## (2×1) reconstruction of clean Si(001), band of the wag of AsH2 bonded to Ge (one mode per cell) at the reacting site after the step AsH3(g) → AsH2* + H* (at neighbouring atoms of two dimers in one row (bare Ge and bare Ge)), lateral cell size 2.4 nm²
rev-vdW-DF2 results
remark: the product may have lower forms
harmonic normal-mode frequency: 565 cm-1